Computed values

At the r²SCAN level, ordered In₀.₁₂₅Ga₀.₇₅Al₀.₁₂₅ in Amm2 shows an electrons per atom (filled shells, In 5s) of 1.1, a band centre from the Fermi level (filled shells, In 5s) of -4.87 eV, an electrons per atom (filled shells, In 5p) of 1.7, a band centre from the Fermi level (filled shells, In 5p) of -4.15 eV, an electrons per atom (filled shells, Ga 4s) of 1.2 and a band centre from the Fermi level (filled shells, Ga 4s) of -5.40 eV. According to r²SCAN, RhPt4 in R-3m has an electrons per atom (filled shells, Rh 4d) of 8.1, a band centre from the Fermi level (filled shells, Rh 4d) of -2.84 eV, an electrons per atom (filled shells, Pt 5d) of 8.9 and a band centre from the Fermi level (filled shells, Pt 5d) of -3.49 eV. At the r²SCAN level, Sc₄Zr₂In₃N₃ in C2/c shows an electrons per atom (filled shells, In 5p) of 2.3, a band centre from the Fermi level (filled shells, In 5p) of -2.26 eV, an electrons per atom (filled shells, N 2p) of 4.1 and a band centre from the Fermi level (filled shells, N 2p) of -4.43 eV. According to r2SCAN+U, Sr₃LaTi₄O₁₂ in Amm2 has an electrons per atom (filled shells, La 5d) of 1.1, a band centre from the Fermi level (filled shells, La 5d) of -5.83 eV, an electrons per atom (filled shells, La 4f) of 0.2, a band centre from the Fermi level (filled shells, La 4f) of -4.74 eV, an electrons per atom (filled shells, Ti 3d) of 2.0 and a band centre from the Fermi level (filled shells, Ti 3d) of -5.91 eV. At the r2SCAN+rVV10 level, CsBiCdI₆ in P312 shows an electrons per atom (filled shells, Cs 5p) of 6.0, a band centre from the valence band top (filled shells, Cs 5p) of -7.19 eV, an electrons per atom (filled shells, Bi 6s) of 2.0, a band centre from the valence band top (filled shells, Bi 6s) of -9.83 eV, an electrons per atom (filled shells, Bi 6p) of 2.3 and an electrons per atom (filled shells, Cd 4d) of 10. At the r²SCAN level, Tl₆TeO₁₂ in R-3 shows an electrons per atom (filled shells, Te 5p) of 1.3, a band centre from the valence band top (filled shells, Te 5p) of -4.75 eV, an electrons per atom (filled shells, O 2p) of 4.9 and a band centre from the valence band top (filled shells, O 2p) of -2.07 eV. At the r²SCAN level, NdRh2Ge2 in I4/mmm shows an electrons per atom (filled shells, Ge 4p) of 2.8 and a band centre from the Fermi level (filled shells, Ge 4p) of -3.78 eV. At the r²SCAN level, Na₂Te₄O₉ in P-1 shows an electrons per atom (filled shells, Te 5s) of 1.4, a band centre from the valence band top (filled shells, Te 5s) of -8.23 eV, an electrons per atom (filled shells, Te 5p) of 1.9, a band centre from the valence band top (filled shells, Te 5p) of -4.30 eV, an electrons per atom (filled shells, O 2p) of 5.0 and a band centre from the valence band top (filled shells, O 2p) of -2.66 eV. At the r²SCAN level, ordered ZnIn₀.₅Al₀.₅ in R-3m shows an electrons per atom (filled shells, Al 3p) of 2.7 and a band centre from the Fermi level (filled shells, Al 3p) of -3.93 eV. According to r2SCAN+rVV10, AgSe₅ in Cc has an electrons per atom (filled shells, Ag 4d) of 9.7, a band centre from the Fermi level (filled shells, Ag 4d) of -4.13 eV, an electrons per atom (filled shells, Se 4p) of 4.2 and a band centre from the Fermi level (filled shells, Se 4p) of -3.21 eV. According to r²SCAN, C49 ZrSi₂ has an electrons per atom (filled shells, Zr 4d) of 3.4, a band centre from the Fermi level (filled shells, Zr 4d) of -3.09 eV, an electrons per atom (filled shells, Si 3p) of 2.8 and a band centre from the Fermi level (filled shells, Si 3p) of -4.06 eV. At the r²SCAN level, Cu₂Zn₆Al in C2/m shows an electrons per atom (filled shells, Cu 3d) of 9.8, a band centre from the Fermi level (filled shells, Cu 3d) of -3.84 eV, an electrons per atom (filled shells, Zn 3d) of 10, a band centre from the Fermi level (filled shells, Zn 3d) of -7.95 eV, an electrons per atom (filled shells, Al 3p) of 2.8 and a band centre from the Fermi level (filled shells, Al 3p) of -4.08 eV. At the r²SCAN level, Ba3Ag2Zn in P4/mmm shows an electrons per atom (filled shells, Ba 5p) of 6.0, a band centre from the Fermi level (filled shells, Ba 5p) of -14.29 eV, an electrons per atom (filled shells, Ag 4d) of 9.9, a band centre from the Fermi level (filled shells, Ag 4d) of -4.84 eV, an electrons per atom (filled shells, Zn 3d) of 10 and a band centre from the Fermi level (filled shells, Zn 3d) of -7.15 eV. According to r2SCAN+rVV10, C12H26Cl4N2O2Pt in P-1 has an electrons per atom (filled shells, C 2p) of 3.0, a band centre from the valence band top (filled shells, C 2p) of -4.39 eV, an electrons per atom (filled shells, O 2p) of 4.4, a band centre from the valence band top (filled shells, O 2p) of -4.67 eV, an electrons per atom (filled shells, Cl 3p) of 5.4 and a band centre from the valence band top (filled shells, Cl 3p) of -1.40 eV. At the r²SCAN level, AgAuIn in I4mm shows an electrons per atom (filled shells, Ag 4d) of 9.8, a band centre from the Fermi level (filled shells, Ag 4d) of -5.05 eV, an electrons per atom (filled shells, Au 5d) of 9.7, a band centre from the Fermi level (filled shells, Au 5d) of -4.70 eV, an electrons per atom (filled shells, In 5s) of 1.4 and a band centre from the Fermi level (filled shells, In 5s) of -5.65 eV. At the r²SCAN level, Au₂Zn₃Al in Cmcm shows an electrons per atom (filled shells, Au 5d) of 9.7, a band centre from the Fermi level (filled shells, Au 5d) of -5.51 eV, an electrons per atom (filled shells, Zn 3d) of 10, a band centre from the Fermi level (filled shells, Zn 3d) of -7.69 eV, an electrons per atom (filled shells, Al 3p) of 3.0 and a band centre from the Fermi level (filled shells, Al 3p) of -3.90 eV. At the r²SCAN level, Ni₂Cu₃In in P6/mmm shows an electrons per atom (filled shells, Ni 3d) of 8.9, a band centre from the Fermi level (filled shells, Ni 3d) of -1.60 eV, an electrons per atom (filled shells, Cu 3d) of 9.8, a band centre from the Fermi level (filled shells, Cu 3d) of -2.99 eV, an electrons per atom (filled shells, In 5s) of 1.3 and a band centre from the Fermi level (filled shells, In 5s) of -5.93 eV. At the r2SCAN+rVV10 level, C₂₄H₃₂Cl₂N₈O₂Pt in P-1 shows an electrons per atom (filled shells, C 2p) of 2.8, a band centre from the valence band top (filled shells, C 2p) of -5.18 eV, an electrons per atom (filled shells, O 2p) of 4.0, a band centre from the valence band top (filled shells, O 2p) of -5.88 eV, an electrons per atom (filled shells, Cl 3p) of 5.5 and a band centre from the valence band top (filled shells, Cl 3p) of -2.30 eV. According to r²SCAN, CaLaPt in Amm2 has an electrons per atom (filled shells, La 5d) of 2.4, a band centre from the Fermi level (filled shells, La 5d) of -2.31 eV, an electrons per atom (filled shells, La 4f) of 0.2, a band centre from the Fermi level (filled shells, La 4f) of -2.48 eV, an electrons per atom (filled shells, Pt 5d) of 9.0 and a band centre from the Fermi level (filled shells, Pt 5d) of -3.55 eV. At the r2SCAN+rVV10 level, Ba2CeCdSe5 in Cmc21 shows an electrons per atom (filled shells, Ba 5p) of 6.0, a band centre from the valence band top (filled shells, Ba 5p) of -12.13 eV, an electrons per atom (filled shells, Ce 5d) of 2.2, an electrons per atom (filled shells, Ce 4f) of 1.0, a band centre from the valence band top (filled shells, Ce 4f) of -0.79 eV and an electrons per atom (filled shells, Cd 4d) of 10. According to r²SCAN, La₂Ni₃Ga in P6₃/mmc has an electrons per atom (filled shells, La 5d) of 2.2, a band centre from the Fermi level (filled shells, La 5d) of -2.26 eV, an electrons per atom (filled shells, La 4f) of 0.2, a band centre from the Fermi level (filled shells, La 4f) of -1.61 eV, an electrons per atom (filled shells, Ni 3d) of 8.9 and a band centre from the Fermi level (filled shells, Ni 3d) of -1.85 eV. According to r2SCAN+U, PbInNpCl6 in P-31c has an electrons per atom (filled shells, Pb 6s) of 2.0, a band centre from the valence band top (filled shells, Pb 6s) of -7.27 eV, an electrons per atom (filled shells, Pb 6p) of 1.2, an electrons per atom (filled shells, In 5s) of 2.0, a band centre from the valence band top (filled shells, In 5s) of -2.58 eV and an electrons per atom (filled shells, In 5p) of 0.6. According to r²SCAN, LaAgSn₂ in P4/nmm has an electrons per atom (filled shells, La 5d) of 2.3, a band centre from the Fermi level (filled shells, La 5d) of -2.02 eV, an electrons per atom (filled shells, La 4f) of 0.1, a band centre from the Fermi level (filled shells, La 4f) of -1.47 eV, an electrons per atom (filled shells, Ag 4d) of 9.8 and a band centre from the Fermi level (filled shells, Ag 4d) of -4.97 eV. According to r²SCAN, Sc₄NiCu₂Al in R-3m has an electrons per atom (filled shells, Al 3p) of 2.8 and a band centre from the Fermi level (filled shells, Al 3p) of -2.26 eV.